compound  symmetry  system  functional  calculated bandgap [eV]  measured
PbSnS₂  P2₁/c  -  HSE  1.51  PbSnS2 (Pnma): optical gap = 1.05 eV
(010) TiNiCu₂ surface  P2₁/m  5.6 Å slab  GGA-PBEsol  0.00  -
Cd₂OSe  Pnma  -  HSE03  0.27  -
TaAuAg  -  (110) film, about 8 Å thick, with Cd for the outermost Ag  GGA-PBEsol  0.00  -
(0001) Au₂Cu₃ surface  R-3m  7.1 Å slab  r²SCAN  0.00  -
CaMg3Zn  P21/m  -  HSEsol  0.00  -
Pb6S2SeTe3  C2/m  (010) surface, 13.2 Å film  r2SCAN+rVV10  1.20  -
PdAg₂F₅  C2/c  -  HSE  0.00  -
SrBe₂N₂  I4/mcm  -  HSE  3.06  -
(101) La₅In₃ surface  I4/mcm  11.0 Å slab  HISS  0.00  -
Ag₄Cu  -  (001)-oriented slab, thickness ≈ 9 Å, indexed as {111} in the underlying cubic cell, Li substituted for the outermost Ag  GGA-PBEsol  0.00  -
(100) Cs₂TeCl₄Br₂ surface  I4/mmm  7.5 Å slab  GW (G0W0@r2SCAN)  5.27  -